Calculations on the etch step (*N)2(*NH)Si(NH2) + HF(g) + HF(g) → (*N)2(*NH)SiF + HF(g) + NH3(g) (HF replacing NH2, with a second HF as the proton's relay) on β-Si3N4(0001) with 6.0 NH2 and 6.0 NH per nm² (1.50 nm² cell) with transition-state theory on ωB97M-V//r2SCAN+rVV10 (remark: r2SCAN+rVV10 missed its lab check on barriers; a higher saddle may lie on the way; the saddle covers only a later part of the step) yield a log10 of the rate constant of crossing the barrier in s⁻¹ (from the adsorbed state, 25 °C) of -6.8, a log10 of the rate constant of crossing the barrier in s⁻¹ (from the adsorbed state, 250 °C) of 1.6 and a log10 of the rate constant of crossing the barrier in s⁻¹ (from the adsorbed state, 600 °C) of 6.1.